1. one Cl atom on substrate-free graphene with a hexagonal six-vacancy cluster and N_C substitutions at its 6 rim sites: r2SCAN+rVV10 (remark: barely checked against measurements) deepest-site energy referenced to an adatom on the defect-free sheet 0.30 eV
2. W adatom on a free-standing 1H-MoS₂ monolayer with a single top-side S vacancy, biaxially stretched by 6%: r2SCAN+rVV10 (remark: this method missed its lab check) energy change from an adatom on the pristine sheet to the transition state for crossing the sheet 0.65 eV